Computed values

The reaction O-Co(iPr-amd)* + NH3 → O-Co(NH2)* + HiPr-amd (co-reactant's ligand exchange; following O-H* + Co(iPr-amd)2 → O-Co(iPr-amd)* + HiPr-amd; the grafted Co is bonded to one O and one OH of the surface; iPr-amd = N,N'-diisopropylacetamidinato) on α-cristobalite SiO₂(101) with single silanols (one OH per surface Si) at 4.9 per nm² (1.63 nm² simulation cell) was studied in HSE06-D3(BJ)//r2SCAN+rVV10 (remark: not checked against measurements; the reference surface isn't in its lowest form; the reference surface relaxed to a lower form), where its adsorption energy before reaction (negative if bound) equals -0.98 eV, its reaction energy (from the separated reactants to the separated products) equals 1.17 eV, its reaction energy (from the separated reactants to the separated products, at the best site found) equals 0.87 eV, its reaction energy (from the separated reactants to the adsorbed products, before desorption) equals -0.48 eV and its desorption energy of the gaseous product equals 1.65 eV.